{"formula": "FeCo2P6", "sg": "Pnnm", "xc": "DFT-r2SCAN", "atomic volume [Å3/atom]": 12.8}
{"formula": "silver scandium sulfide (AgScS2)", "sg": "Fd-3m", "xc": "DFT-HSE06", "atomic volume [Å3/atom]": 19.5}
{"formula": "Ag4TeSeS6", "sg": "Cm", "xc": "DFT-r2SCAN", "atomic volume [Å3/atom]": 23.2}
{"formula": "NaGaSeS", "sg": "Fmmm", "xc": "r2SCAN+rVV10", "atomic volume [Å3/atom]": 21.2}